[r2SCAN+rVV10] TiIr6Rh (space group Fm-3m): electronic density of states near the Fermi level (within about 0.4 eV) = 0.789 states/eV per atom
[DFT (PBEsol)] LaCo4Ga (space group P-6m2), Cd-on-Ga substitution (CdGa), 1 out of 6: electronic density of states near the Fermi level (within about 0.4 eV) = 1.200 states/eV per atom, spin polarization around the Fermi energy = -56.33 %, net magnetic moment of the simulation cell (spin only) = 24.72 μ_B, maximum local spin moment = 1.410 μ_B
[rVV10] TaW3S7Se (space group Cm), neutral S self-interstitial (S(i)), 24-atom supercell (remark: doubtful: the average over energy may be far from the value at the Fermi level itself, and can even change the other way): electronic density of states near the Fermi level (within about 0.4 eV) = 0.247 states/eV per atom
[r2SCAN+D3(BJ)] Hf5Zr2C3N4 (space group Cm), Se-on-N substitution (SeN) (site 3 of 4), 1 out of 12: electronic density of states near the Fermi level (within about 0.4 eV) = 0.242 states/eV per atom